crystal & system & method & remark & reaction energy per added molecule from 0 to 0.8 per nm² [eV] \\
\hline
a-HfO2 with an OH site density of 6.7 sites/nm² & inhibitor layer of 1-octanethiol (bound by OctSH + OH* → C8H17S* + H2O), in-plane cell area 1.19 nm² & ωB97M-V//r2SCAN+rVV10 & r2SCAN+rVV10 missed its lab check on layers' densities and losses; one patch of a glass that a learned potential made & -0.67 \\